At the r2SCAN level, a complex of one oxygen vacancy and 2 hydrogen atoms near the interface of orthorhombic-phase Hf<sub>0.5</sub>Zr<sub>0.5</sub>O<sub>2</sub>(100) on amorphous SiO<sub>2</sub> (depth in a-SiO<sub>2</sub> = 0.6 Å, relative to interface 1) (remark: one site in one model; includes a wider rearrangement of the stack; the passivant doesn't stay bonded at the defect; not checked against measurements) shows a binding energy (positive if bound) relative to 2 separate atoms of interstitial H 2.8 Å into the amorphous SiO2 (Fermi level at the VBM of orthorhombic Hf0.5Zr0.5O2) of -0.08 eV.